Relaxed structures from a DFT study of the gas-phase abstraction RhH(CO)4 + NH2 → Rh(CO)4 + NH3

They can include metastable forms and fragments. Learned potentials proposed many of the starting structures.

The reactants' complex (4 C, 3 H, 1 N, 4 O and 1 Rh atoms, doublet), relaxed in ωB97X-D3(BJ):
13
pbc="F F F"
Rh 0.514 -0.703 0.004
C -1.372 -1.205 0.045
O -2.467 -1.512 0.112
C 0.421 0.433 -1.631
O 0.387 1.061 -2.572
C 1.798 -2.018 -0.683
O 2.539 -2.809 -1.028
C 1.181 0.679 1.21
O 1.558 1.459 1.949
H 0.582 -1.597 1.3
N -1.564 2.116 0.034
H -1.182 2.497 0.909
H -2.394 1.598 0.351
